Computed values

cubic Th2Rh6B (Fm-3m); r2SCAN meta-GGA; Th 6d electron count per atom (filled states): 2.7; mean energy of the filled thorium 6d states measured from the Fermi level: -3.00 eV; Th 5f electron count per atom (filled states): 0.7; mean energy of the filled thorium 5f states measured from the Fermi level: -2.18 eV; Rh 4d electron count per atom (filled states): 8.2; mean energy of the filled rhodium 4d states measured from the Fermi level: -2.50 eV
hexagonal Y2ScMg6 (P6/mmm); r2SCAN meta-GGA; Y 4d electron count per atom (filled states): 2.7; mean energy of the filled yttrium 4d states measured from the Fermi level: -1.19 eV; Sc 3d electron count per atom (filled states): 2.0; mean energy of the filled scandium 3d states measured from the Fermi level: -0.89 eV
orthorhombic KNaCe2S4 (Imma); r2SCAN+rVV10; K 3p electron count per atom (filled states): 6.0; occupied K 3p band centre relative to the VBM: -14.25 eV; Ce 5d electron count per atom (filled states): 1.7; Ce 4f electron count per atom (filled states): 1.2; occupied Ce 4f band centre relative to the VBM: -0.45 eV; S 3p electron count per atom (filled states): 4.8
ZrPt2Cu (P4/mmm); r2SCAN meta-GGA; Zr 4d electron count per atom (filled states): 2.9; mean energy of the filled zirconium 4d states measured from the Fermi level: -3.60 eV; Pt 5d electron count per atom (filled states): 9.0; mean energy of the filled platinum 5d states measured from the Fermi level: -3.81 eV; Cu 3d electron count per atom (filled states): 9.7; mean energy of the filled copper 3d states measured from the Fermi level: -2.78 eV
orthorhombic La2Ru2In (Immm); r2SCAN meta-GGA; La 5d electron count per atom (filled states): 2.1; mean energy of the filled lanthanum 5d states measured from the Fermi level: -1.97 eV; La 4f electron count per atom (filled states): 0.2; mean energy of the filled lanthanum 4f states measured from the Fermi level: -1.40 eV; Ru 4d electron count per atom (filled states): 7.4; mean energy of the filled ruthenium 4d states measured from the Fermi level: -1.81 eV
Ca5LaIn3 (P63/mcm); r2SCAN meta-GGA; In 5p electron count per atom (filled states): 3.3; mean energy of the filled indium 5p states measured from the Fermi level: -0.99 eV
Cs6GaSb3 (P21/m); r2SCAN+rVV10; Cs 5p electron count per atom (filled states): 6.0; occupied Cs 5p band centre relative to the VBM: -9.91 eV; Ga 4s electron count per atom (filled states): 1.2; occupied Ga 4s band centre relative to the VBM: -6.17 eV; Ga 4p electron count per atom (filled states): 2.1; Sb 5s electron count per atom (filled states): 1.7
monoclinic LaRh2As2 (C2/m); r2SCAN meta-GGA; La 5d electron count per atom (filled states): 2.0; mean energy of the filled lanthanum 5d states measured from the Fermi level: -2.95 eV; La 4f electron count per atom (filled states): 0.2; mean energy of the filled lanthanum 4f states measured from the Fermi level: -2.04 eV; Rh 4d electron count per atom (filled states): 8.3; mean energy of the filled rhodium 4d states measured from the Fermi level: -2.90 eV
orthorhombic YRhIn4 (Cmcm); r2SCAN meta-GGA; Y 4d electron count per atom (filled states): 2.0; mean energy of the filled yttrium 4d states measured from the Fermi level: -2.18 eV; Rh 4d electron count per atom (filled states): 8.5; mean energy of the filled rhodium 4d states measured from the Fermi level: -2.38 eV; In 5s electron count per atom (filled states): 1.1; mean energy of the filled indium 5s states measured from the Fermi level: -5.79 eV
Zr2Co3Sn (P63/mmc); r2SCAN meta-GGA; Sn 5p electron count per atom (filled states): 3.3; mean energy of the filled tin 5p states measured from the Fermi level: -3.59 eV
monoclinic MnFeAs4 (P2/m); r2SCAN meta-GGA; Mn 3d electron count per atom (filled states): 5.6; mean energy of the filled manganese 3d states measured from the Fermi level: -3.06 eV; Fe 3d electron count per atom (filled states): 6.9; mean energy of the filled iron 3d states measured from the Fermi level: -2.02 eV; As 4s electron count per atom (filled states): 1.7; mean energy of the filled arsenic 4s states measured from the Fermi level: -11.24 eV
Ag3ZnF6 (P21/c); r2SCAN meta-GGA; Ag 4d electron count per atom (filled states): 9.7; occupied Ag 4d band centre relative to the VBM: -1.35 eV; Zn 3d electron count per atom (filled states): 9.9; occupied Zn 3d band centre relative to the VBM: -4.15 eV; F 2p electron count per atom (filled states): 5.7; occupied F 2p band centre relative to the VBM: -3.85 eV
rhombohedral CdInPS (R3m); r2SCAN+rVV10; Cd 4d electron count per atom (filled states): 10; occupied Cd 4d band centre relative to the VBM: -8.11 eV; In 5s electron count per atom (filled states): 1.0; occupied In 5s band centre relative to the VBM: -6.05 eV; In 5p electron count per atom (filled states): 1.7; P 3p electron count per atom (filled states): 4.0
rhombohedral SrRhPd2Ga4 (R-3m); r2SCAN meta-GGA; Rh 4d electron count per atom (filled states): 8.4; mean energy of the filled rhodium 4d states measured from the Fermi level: -2.80 eV; Pd 4d electron count per atom (filled states): 9.3; mean energy of the filled palladium 4d states measured from the Fermi level: -3.63 eV; Ga 4s electron count per atom (filled states): 1.2; mean energy of the filled gallium 4s states measured from the Fermi level: -6.63 eV
orthorhombic Nb14WFe (Cmmm); r2SCAN meta-GGA; Nb 4d electron count per atom (filled states): 4.2; mean energy of the filled niobium 4d states measured from the Fermi level: -1.75 eV; W 5d electron count per atom (filled states): 5.0; mean energy of the filled tungsten 5d states measured from the Fermi level: -2.00 eV; Fe 3d electron count per atom (filled states): 6.7; mean energy of the filled iron 3d states measured from the Fermi level: -2.24 eV
monoclinic Ba2Pd6CuSi (C2/m); r2SCAN meta-GGA; Si 3p electron count per atom (filled states): 2.8; mean energy of the filled silicon 3p states measured from the Fermi level: -3.67 eV
cubic Ba2SmReO6 (Fm-3m); r2SCAN meta-GGA; O 2p electron count per atom (filled states): 5.0; mean energy of the filled oxygen 2p states measured from the Fermi level: -4.43 eV
monoclinic ordered Hf0.5Ti0.5Ni (P21/m); r2SCAN meta-GGA; Hf 5d electron count per atom (filled states): 3.2; mean energy of the filled hafnium 5d states measured from the Fermi level: -2.44 eV; Ti 3d electron count per atom (filled states): 2.9; mean energy of the filled titanium 3d states measured from the Fermi level: -2.08 eV; Ni 3d electron count per atom (filled states): 8.8; mean energy of the filled nickel 3d states measured from the Fermi level: -2.51 eV
hexagonal zirconium ditelluride (P63mc); r2SCAN+rVV10; Zr 4d electron count per atom (filled states): 2.8; Te 5s electron count per atom (filled states): 1.8; mean energy of the filled tellurium 5s states measured from the Fermi level: -11.12 eV; Te 5p electron count per atom (filled states): 4.4; mean energy of the filled tellurium 5p states measured from the Fermi level: -2.69 eV
rhombohedral RbKHF (R3m); r2SCAN meta-GGA; Rb 4p electron count per atom (filled states): 6.0; occupied Rb 4p band centre relative to the VBM: -10.26 eV; K 3p electron count per atom (filled states): 6.0; occupied K 3p band centre relative to the VBM: -12.76 eV; H 1s electron count per atom (filled states): 1.6; occupied H 1s band centre relative to the VBM: -0.23 eV
monoclinic InSbSe4 (P2/m); r2SCAN+rVV10; Se 4p electron count per atom (filled states): 4.4; mean energy of the filled selenium 4p states measured from the Fermi level: -2.23 eV
BaSc2(P2O7)2 (P-1); r2SCAN meta-GGA; Ba 5p electron count per atom (filled states): 6.0; occupied Ba 5p band centre relative to the VBM: -10.56 eV; Sc 3d electron count per atom (filled states): 1.1; occupied Sc 3d band centre relative to the VBM: -3.24 eV; P 3p electron count per atom (filled states): 1.1; occupied P 3p band centre relative to the VBM: -5.01 eV
monoclinic CaVO3 (C2/c); r2SCAN+U; V 3d electron count per atom (filled states): 3.0; occupied V 3d band centre relative to the VBM: -3.83 eV; O 2p electron count per atom (filled states): 5.1; occupied O 2p band centre relative to the VBM: -3.75 eV
orthorhombic Ca3IrSi3 (Cmcm); r2SCAN meta-GGA; Ir 5d electron count per atom (filled states): 8.3; mean energy of the filled iridium 5d states measured from the Fermi level: -2.73 eV; Si 3p electron count per atom (filled states): 3.5; mean energy of the filled silicon 3p states measured from the Fermi level: -2.72 eV
orthorhombic RbOH·H2O (Cmc21); r2SCAN meta-GGA; Rb 4p electron count per atom (filled states): 6.0; occupied Rb 4p band centre relative to the VBM: -8.80 eV; O 2p electron count per atom (filled states): 5.1; occupied O 2p band centre relative to the VBM: -2.05 eV; H 1s electron count per atom (filled states): 0.4; occupied H 1s band centre relative to the VBM: -5.61 eV
monoclinic C8H5BrO3 (P21/c); r2SCAN+rVV10; C 2p electron count per atom (filled states): 2.6; occupied C 2p band centre relative to the VBM: -5.51 eV; H 1s electron count per atom (filled states): 0.7; occupied H 1s band centre relative to the VBM: -6.53 eV; O 2p electron count per atom (filled states): 4.6; occupied O 2p band centre relative to the VBM: -4.24 eV
hexagonal V3WS6 (P6322); r2SCAN meta-GGA; W 5d electron count per atom (filled states): 5.0; occupied W 5d band centre relative to the VBM: -3.31 eV; V 3d electron count per atom (filled states): 3.9; occupied V 3d band centre relative to the VBM: -2.69 eV; S 3p electron count per atom (filled states): 4.5; occupied S 3p band centre relative to the VBM: -4.67 eV
orthorhombic BaFe2OS2 (Pmmn); r2SCAN meta-GGA; S 3p electron count per atom (filled states): 5.0; occupied S 3p band centre relative to the VBM: -4.13 eV
monoclinic TlAlV2O8 (C2/m); r2SCAN meta-GGA; Tl 6s electron count per atom (filled states): 0.7; occupied Tl 6s band centre relative to the VBM: -5.52 eV; Tl 6p electron count per atom (filled states): 0.6; occupied Tl 6p band centre relative to the VBM: -3.36 eV; Al 3p electron count per atom (filled states): 0.6; occupied Al 3p band centre relative to the VBM: -4.03 eV
monoclinic Rb2KTlI4 (P2/m); r2SCAN+rVV10; Tl 6p electron count per atom (filled states): 0.9; I 5p electron count per atom (filled states): 5.6; occupied I 5p band centre relative to the VBM: -0.99 eV
tetragonal HfVAl6 (P4/mmm); r2SCAN meta-GGA; Hf 5d electron count per atom (filled states): 3.6; mean energy of the filled hafnium 5d states measured from the Fermi level: -2.19 eV; V 3d electron count per atom (filled states): 4.1; mean energy of the filled vanadium 3d states measured from the Fermi level: -1.43 eV; Al 3p electron count per atom (filled states): 2.1; mean energy of the filled aluminum 3p states measured from the Fermi level: -3.75 eV
orthorhombic BaMgS2 (Pnma); r2SCAN+rVV10; Ba 5p electron count per atom (filled states): 6.0; occupied Ba 5p band centre relative to the VBM: -11.73 eV; S 3p electron count per atom (filled states): 5.5; occupied S 3p band centre relative to the VBM: -1.38 eV